Simulation summary

formula; case; theory; remark; result
clean (10-10) surface of GaN; "reaction NH3(g) → NH2* + H* (dissociative adsorption; NH2 goes to the Al atom and H to the N atom) at two bonded surface atoms (bare Al and bare N), 1.32 nm² cell"; transition-state theory on r²SCAN+rVV10; this method missed its lab check on barriers; "log10 of the rate constant of crossing the barrier in s⁻¹ (from the adsorbed state, 700 °C) 9.7; log10 of the rate constant of crossing the barrier in s⁻¹ (from the adsorbed state, 900 °C) 10.4; log10 of the rate constant of crossing the barrier in s⁻¹ (from the adsorbed state, 1100 °C) 10.8"
4H-polytype SiC(0001) otherwise covered by H; "reaction NH2* → NH* + H* (decomposition of an adsorbed fragment; the group's H moves to a surface Si atom that is two bonds from its site) at two neighbouring top atoms (Si-NH2 and bare Si), 0.98 nm² cell"; transition-state theory on HSE06-D3(BJ)//r²SCAN+rVV10; r2SCAN+rVV10 missed its lab check on barriers; "log10 of the rate constant of crossing the barrier in s⁻¹ (1100 °C) 6.5; log10 of the rate constant of crossing the barrier in s⁻¹ (1350 °C) 7.4; log10 of the rate constant of crossing the barrier in s⁻¹ (1600 °C) 8.2"
amorphous HfO2 with 6.7 F per nm²; ligand transfer F* + AlCl(CH3)2 → CH3* + AlFCl(CH3), which hands CH3 to a top Hf atom (originally bonded to 5 F and 1 O), 1.19 nm² cell; transition-state theory on HSE06-D3(BJ)//r²SCAN+rVV10; "r2SCAN+rVV10 missed its lab check on barriers; one patch of a glass that a learned potential made; the barrier may be largely the molecule's release from another site; the products lie above the transition state; the surface is metastable, as it has a lower form"; "log10 of the rate constant of crossing the barrier in s⁻¹ (from the adsorbed state, 150 °C) 0.1; log10 of the rate constant of crossing the barrier in s⁻¹ (from the adsorbed state, 250 °C) 2.4; log10 of the rate constant of crossing the barrier in s⁻¹ (from the adsorbed state, 350 °C) 3.9"
clean ruthenium (0001) surface; reaction BH3 → BH2* + H* (dissociative adsorption), 1.01 nm² cell; transition-state theory on RPBE//r²SCAN+rVV10; r2SCAN+rVV10 missed its lab check on barriers; "log10 of the rate constant of crossing the barrier in s⁻¹ (from the adsorbed state, 100 °C) 9.7; log10 of the rate constant of crossing the barrier in s⁻¹ (from the adsorbed state, 200 °C) 10.5; log10 of the rate constant of crossing the barrier in s⁻¹ (from the adsorbed state, 300 °C) 11.1; log10 of the rate constant of crossing the barrier in s⁻¹ (from the adsorbed state, 400 °C) 11.5"